Simulation summary

PET-OMat-S (machine-learned potential) gives Pb substituting for Sc (PbSc) in a sheet of ScPS4 (substitution level 1/6) a substitution energy E_sub of 4.07 eV.
HSE06 hybrid DFT predicts that Mg substituting for Al (MgAl) (next to 8 Al and 4 Ti) in TiAl2 [I41/amd] (substitution level 1/16) has a substitution energy E_sub of 0.92 eV.
r2SCAN+rVV10 predicts that Pb substituting for Sn (PbSn) (site 2 of 3) in LuMn6Sn6 [P6/mmm] (substitution level 1/18) (remark: doubtful: it includes the strain energy of another functional's geometry) has a substitution energy E_sub of 0.48 eV.
vdW-DF2 predicts that Pt substituting for Mo (PtMo) in Cr3Si-type Mo3Sn (substitution level 1/24) has a substitution energy E_sub of 0.49 eV.
PET-MAD-S 1.6 (machine-learned potential) predicts that Pb substituting for Si (PbSi) in Y5Si3 [P63/mcm] (substitution level 1/12) has a substitution energy E_sub of 0.32 eV.
r2SCAN meta-GGA gives Te substituting for S (site 1 of 4) in Li2CoGeS4 [Pc] (1 in 16) a substitution energy E_sub of 1.24 eV.
HSE06 hybrid DFT gives Cr substituting for Mo (CrMo) (site 2 of 2) in Mo2Ru3Co3 [P-6m2] (substitution level 1/6) a substitution energy E_sub of 1.78 eV.
DFT-LDA gives P substituting for Te (PTe) (next to 4 Hg) in Hg2ZnTe3 [I-4m2] (substitution level 1/15) (remark: doubtful: it includes the strain energy of another functional's geometry) a substitution energy E_sub of 0.87 eV.
HSE06 hybrid DFT predicts that Pt substituting for Rh (PtRh) (site 2 of 4) in Ca3Rh8In [R3m] (substitution level 1/32) has a substitution energy E_sub of -0.95 eV.
BEEF-vdW predicts that B substituting for C (BC) in Si11C [P3m1] (substitution level 1/4) (remark: doubtful: it includes the strain energy of another functional's geometry) has a substitution energy E_sub of -0.96 eV.
DFT (PBEsol) predicts that Zr substituting for Gd in GdIr2 [Fd-3m] (1 in 8) has a substitution energy E_sub of 0.42 eV.
HSE06 hybrid DFT predicts that Ag substituting for Pd (AgPd) (site 2 of 4) in HfPd9Zn2 [P4/mmm] (substitution level 1/36) (remark: doubtful: it includes the strain energy of another functional's geometry) has a substitution energy E_sub of 0.03 eV.
MACE-MPA-0 (machine-learned potential) predicts that Hf substituting for Ti (HfTi) in ScTiIr [P31m] (substitution level 1/9) has a substitution energy E_sub of 0.00 eV.
PET-MAD-S 1.6 (machine-learned potential) predicts that Pb substituting for In (PbIn) (11-fold site) in ZrPtIn5 [P4/mmm] (substitution level 1/20) has a substitution energy E_sub of 0.87 eV.
r2SCAN+D3(BJ)-ATM gives Mg substituting for Cu (MgCu) in SrCuTaS4 [P21/m] (substitution level 1/4) (remark: doubtful: it relaxed to a cell whose proportions differ from the given one's by over 8%) a substitution energy E_sub of -0.60 eV.
HSE06 hybrid DFT gives Ag substituting for Ti in Ti2GaN [P63/mmc] (1 in 16) a substitution energy E_sub of 3.57 eV.